Relaxed structures from a DFT study of a free-standing (001) film of 6 cation layers cut from α-PbO2-type (Pbcn) GeO2; indexed on a 4.3 × 5.3 × 4.8 Å cell, bare

They can include metastable forms, forms that only their symmetry keeps from distorting, and reference structures, such as a clean host or a free molecule. Many lattices were held, and may come from another functional. Learned potentials proposed many of the starting structures, and made any amorphous part.

A film (12 Ge and 24 O atoms), relaxed in r2SCAN+rVV10:
36
Lattice="4.3053 0 0 0 5.3237 0 0 0 28.1" pbc="T T F"
O 3.687 4.557 7.014
O 3.598 1.895 7.07
Ge 4.218 3.217 8.047
Ge 4.186 0.573 8.065
O 1.126 1.895 8.735
O 0.914 4.566 8.93
O 3.193 0.53 9.643
O 3.268 3.204 9.652
Ge 2.122 1.864 10.36
Ge 4.285 4.516 10.554
O 0.964 0.642 11.266
O 1.186 3.278 11.254
O 3.134 2.058 12.021
O 3.286 4.729 12.076
Ge 2.15 3.475 12.848
Ge 4.286 0.867 12.867
O 1.146 2.068 13.676
O 0.998 4.716 13.652
O 3.306 0.606 14.448
O 3.157 3.254 14.424
Ge 0.018 4.454 15.233
Ge 2.153 1.847 15.252
O 1.018 0.593 16.024
O 1.169 3.264 16.08
O 3.118 2.044 16.846
O 3.34 4.68 16.835
Ge 0.019 0.805 17.547
Ge 2.182 3.458 17.74
O 1.035 2.118 18.448
O 1.11 4.791 18.457
O 3.39 0.756 19.171
O 3.178 3.427 19.365
Ge 0.117 4.749 20.035
Ge 0.086 2.105 20.053
O 0.705 3.427 21.031
O 0.616 0.765 21.086

A film (12 Ge and 24 O atoms), relaxed in r2SCAN+rVV10:
36
Lattice="4.3053 0 0 0 5.3237 0 0 0 28" pbc="T T F"
O 3.498 4.542 7.008
O 3.411 1.879 7.062
Ge 4.032 3.202 8.037
Ge 3.998 0.558 8.059
O 0.939 1.879 8.727
O 0.727 4.55 8.921
O 3.006 0.514 9.637
O 3.082 3.187 9.644
Ge 1.935 1.849 10.352
Ge 4.1 4.497 10.545
O 1.002 3.262 11.25
O 0.778 0.625 11.253
O 2.949 2.042 12.012
O 3.101 4.712 12.066
Ge 4.099 0.851 12.849
Ge 1.971 3.458 12.848
O 0.814 4.706 13.641
O 0.957 2.048 13.663
O 3.11 0.583 14.428
O 2.973 3.235 14.426
Ge 1.949 1.802 15.239
Ge 4.142 4.464 15.221
O 0.799 0.59 16.042
O 0.985 3.255 16.044
O 2.926 2 16.836
O 3.166 4.662 16.828
Ge 4.082 0.796 17.633
Ge 2.012 3.462 17.633
O 0.818 2.141 18.384
O 0.97 4.804 18.385
O 3.313 0.584 19.327
O 2.78 3.247 19.328
Ge 1.505 2.256 20.065
Ge 0.284 4.918 20.067
O 1.225 0.808 20.992
O 0.564 3.469 20.992
